DFT results

* Ga₂LaRu₂ (space group #139): DFT (r2SCAN) 5d orbital population per La atom (occupied states) 1.9, band center ε_5d − EF of occupied La states -2.35 eV, 4f orbital population per La atom (occupied states) 0.2, band center ε_4f − EF of occupied La states -1.38 eV, 4d orbital population per Ru atom (occupied states) 7.5, band center ε_4d − EF of occupied Ru states -1.58 eV
* AuRuSc₂ (space group #225): DFT (r2SCAN) 3d orbital population per Sc atom (occupied states) 1.8, band center ε_3d − EF of occupied Sc states -2.44 eV, 4d orbital population per Ru atom (occupied states) 7.6, band center ε_4d − EF of occupied Ru states -2.02 eV, 5d orbital population per Au atom (occupied states) 9.5, band center ε_5d − EF of occupied Au states -5.59 eV
* As₂MnPd₇Te₂ (space group #139): DFT (r2SCAN) 3d orbital population per Mn atom (occupied states) 5.4, band center ε_3d − EF of occupied Mn states -2.98 eV, 4d orbital population per Pd atom (occupied states) 9.2, band center ε_4d − EF of occupied Pd states -3.23 eV, 4s orbital population per As atom (occupied states) 1.7, band center ε_4s − EF of occupied As states -11.42 eV
* CoFeTi4S8 (space group P-1): DFT (r2SCAN) 3d orbital population per Co atom (occupied states) 7.7, band center ε_3d − EF of occupied Co states -2.27 eV, 3d orbital population per Fe atom (occupied states) 6.5, band center ε_3d − EF of occupied Fe states -3.01 eV, 3d orbital population per Ti atom (occupied states) 2.8, band center ε_3d − EF of occupied Ti states -3.33 eV
* calcium diazenide (space group #139): DFT (r2SCAN) 2p orbital population per N atom (occupied states) 3.7, band center ε_2p − EF of occupied N states -5.85 eV
* IrPdPt (space group #156): DFT (r2SCAN) 5d orbital population per Ir atom (occupied states) 7.8, band center ε_5d − EF of occupied Ir states -3.44 eV, 4d orbital population per Pd atom (occupied states) 9.2, band center ε_4d − EF of occupied Pd states -3.05 eV, 5d orbital population per Pt atom (occupied states) 8.9, band center ε_5d − EF of occupied Pt states -3.72 eV
* Cd₂P₂O₇·2H₂O (space group #2): DFT (r2SCAN) 2p orbital population per O atom (occupied states) 5.1, band center ε_2p − E_VBM of occupied O states -2.96 eV
* Mn₃RhV₄ (space group #123): DFT (r2SCAN) 3d orbital population per V atom (occupied states) 3.9, band center ε_3d − EF of occupied V states -2.11 eV, 3d orbital population per Mn atom (occupied states) 5.8, band center ε_3d − EF of occupied Mn states -2.68 eV, 4d orbital population per Rh atom (occupied states) 8.3, band center ε_4d − EF of occupied Rh states -3.74 eV
* Cs4Rb3AgF8 (space group C2/m): DFT (r2SCAN) 2p orbital population per F atom (occupied states) 5.8, band center ε_2p − E_VBM of occupied F states -1.98 eV
* Hf5Zr5Sn6 (space group Amm2): DFT (r2SCAN) 5p orbital population per Sn atom (occupied states) 3.0, band center ε_5p − EF of occupied Sn states -2.99 eV
* Cu5Zn2Si (space group I4/mmm): DFT (r2SCAN) 3d orbital population per Cu atom (occupied states) 9.8, band center ε_3d − EF of occupied Cu states -3.62 eV, 3d orbital population per Zn atom (occupied states) 10, band center ε_3d − EF of occupied Zn states -7.93 eV, 3p orbital population per Si atom (occupied states) 3.5, band center ε_3p − EF of occupied Si states -4.45 eV
* gadolinium oxyfluoride (space group #129): DFT (r2SCAN) 5d orbital population per Gd atom (occupied states) 1.1, band center ε_5d − E_VBM of occupied Gd states -2.65 eV, 4f orbital population per Gd atom (occupied states) 7.1, band center ε_4f − E_VBM of occupied Gd states -2.11 eV, 2p orbital population per O atom (occupied states) 4.8, band center ε_2p − E_VBM of occupied O states -1.44 eV
* AsCuTe (space group #12): DFT (r2SCAN) 3d orbital population per Cu atom (occupied states) 9.7, band center ε_3d − EF of occupied Cu states -2.91 eV, 4s orbital population per As atom (occupied states) 1.8, band center ε_4s − EF of occupied As states -10.31 eV, 4p orbital population per As atom (occupied states) 3.4, band center ε_4p − EF of occupied As states -2.88 eV
* Tl4SF2 (space group Cmcm): r2SCAN+rVV10 6s orbital population per Tl atom (occupied states) 1.7, band center ε_6s − E_VBM of occupied Tl states -4.62 eV, 6p orbital population per Tl atom (occupied states) 0.8, band center ε_6p − E_VBM of occupied Tl states -3.93 eV, 3p orbital population per S atom (occupied states) 4.6, band center ε_3p − E_VBM of occupied S states -1.93 eV
* CsPF6 (space group R-3m): DFT (r2SCAN) 5p orbital population per Cs atom (occupied states) 6.0, band center ε_5p − E_VBM of occupied Cs states -3.50 eV, 3p orbital population per P atom (occupied states) 0.8, band center ε_3p − E_VBM of occupied P states -5.21 eV, 2p orbital population per F atom (occupied states) 5.6, band center ε_2p − E_VBM of occupied F states -2.11 eV
* ZrPd5Ge (space group P4/mmm): DFT (r2SCAN) 4p orbital population per Ge atom (occupied states) 2.9, band center ε_4p − EF of occupied Ge states -4.41 eV
* CuO₆Rh₃ (space group #65): r2SCAN+U 3d orbital population per Cu atom (occupied states) 9.3, band center ε_3d − EF of occupied Cu states -3.76 eV, 4d orbital population per Rh atom (occupied states) 7.2, band center ε_4d − EF of occupied Rh states -2.90 eV, 2p orbital population per O atom (occupied states) 4.9, band center ε_2p − EF of occupied O states -4.46 eV
* Cl₆TiTlV (space group #15): r2SCAN+U+rVV10 6s orbital population per Tl atom (occupied states) 2.0, band center ε_6s − E_VBM of occupied Tl states -4.28 eV, 6p orbital population per Tl atom (occupied states) 0.7, 3d orbital population per Ti atom (occupied states) 2.4, band center ε_3d − E_VBM of occupied Ti states -3.01 eV, 3d orbital population per V atom (occupied states) 3.6
* VMo2S4 (space group C2/c): DFT (r2SCAN) 3d orbital population per V atom (occupied states) 3.8, band center ε_3d − E_VBM of occupied V states -1.93 eV, 4d orbital population per Mo atom (occupied states) 5.2, band center ε_4d − E_VBM of occupied Mo states -3.55 eV, 3p orbital population per S atom (occupied states) 4.5, band center ε_3p − E_VBM of occupied S states -4.74 eV
* Ba3GeTe4 (space group Pmn21): r2SCAN+rVV10 5p orbital population per Ba atom (occupied states) 6.0, band center ε_5p − E_VBM of occupied Ba states -12.72 eV, 4s orbital population per Ge atom (occupied states) 1.9, band center ε_4s − E_VBM of occupied Ge states -6.71 eV, 4p orbital population per Ge atom (occupied states) 2.1, 5s orbital population per Te atom (occupied states) 1.8
* La₈SbSi₅ (space group #82): DFT (r2SCAN) 5d orbital population per La atom (occupied states) 2.0, band center ε_5d − EF of occupied La states -2.05 eV, 4f orbital population per La atom (occupied states) 0.1, band center ε_4f − EF of occupied La states -1.37 eV, 3p orbital population per Si atom (occupied states) 3.0, band center ε_3p − EF of occupied Si states -1.55 eV
* CsHg₂I₈Mn (space group #2): r2SCAN+U+rVV10 5p orbital population per I atom (occupied states) 5.4, band center ε_5p − EF of occupied I states -1.59 eV
* Mg3Pt3Al (space group Cmmm): DFT (r2SCAN) 5d orbital population per Pt atom (occupied states) 9.3, band center ε_5d − EF of occupied Pt states -3.78 eV, 3p orbital population per Al atom (occupied states) 2.6, band center ε_3p − EF of occupied Al states -3.88 eV
* Ac₆O₁₂U (space group #148): DFT (r2SCAN) 5f orbital population per U atom (occupied states) 2.4, band center ε_5f − E_VBM of occupied U states -1.80 eV, 2p orbital population per O atom (occupied states) 4.7, band center ε_2p − E_VBM of occupied O states -1.46 eV
* Co₆Zn₆Zr (space group #71): DFT (r2SCAN) 4d orbital population per Zr atom (occupied states) 3.5, band center ε_4d − EF of occupied Zr states -2.35 eV, 3d orbital population per Co atom (occupied states) 7.9, band center ε_3d − EF of occupied Co states -2.59 eV, 3d orbital population per Zn atom (occupied states) 10, band center ε_3d − EF of occupied Zn states -7.51 eV
* NiPdRh₂Sc₄ (space group #166): DFT (r2SCAN) 3d orbital population per Sc atom (occupied states) 1.8, band center ε_3d − EF of occupied Sc states -2.54 eV, 3d orbital population per Ni atom (occupied states) 8.9, band center ε_3d − EF of occupied Ni states -2.02 eV, 4d orbital population per Rh atom (occupied states) 8.4, band center ε_4d − EF of occupied Rh states -2.89 eV
* AlMn₄Ti₃ (space group #123): DFT (r2SCAN) 3d orbital population per Ti atom (occupied states) 3.0, band center ε_3d − EF of occupied Ti states -1.64 eV, 3d orbital population per Mn atom (occupied states) 5.8, band center ε_3d − EF of occupied Mn states -2.30 eV, 3p orbital population per Al atom (occupied states) 2.6, band center ε_3p − EF of occupied Al states -3.48 eV
* AsCaCrO₅ (space group #15): r2SCAN+U 3d orbital population per Cr atom (occupied states) 4.1, band center ε_3d − E_VBM of occupied Cr states -2.66 eV, 4s orbital population per As atom (occupied states) 0.5, band center ε_4s − E_VBM of occupied As states -10.68 eV, 4p orbital population per As atom (occupied states) 1.2, band center ε_4p − E_VBM of occupied As states -7.13 eV
* Al₂B₂Fe₃ (space group #10): DFT (r2SCAN) 3d orbital population per Fe atom (occupied states) 7.0, band center ε_3d − EF of occupied Fe states -2.32 eV, 3p orbital population per Al atom (occupied states) 2.2, band center ε_3p − EF of occupied Al states -4.50 eV, 2p orbital population per B atom (occupied states) 2.7, band center ε_2p − EF of occupied B states -5.57 eV
* AuBaTe₂ (space group #122): r2SCAN+rVV10 5p orbital population per Te atom (occupied states) 4.8, band center ε_5p − EF of occupied Te states -2.61 eV
* HfLi₂MgO₄ (space group #119): DFT (r2SCAN) 5d orbital population per Hf atom (occupied states) 1.8, band center ε_5d − E_VBM of occupied Hf states -3.42 eV, 2p orbital population per O atom (occupied states) 5.2, band center ε_2p − E_VBM of occupied O states -2.12 eV
* ScFeCoB2 (space group I-4m2): DFT (r2SCAN) 3d orbital population per Sc atom (occupied states) 1.9, band center ε_3d − EF of occupied Sc states -2.98 eV, 3d orbital population per Fe atom (occupied states) 6.7, band center ε_3d − EF of occupied Fe states -3.06 eV, 3d orbital population per Co atom (occupied states) 7.8, band center ε_3d − EF of occupied Co states -2.49 eV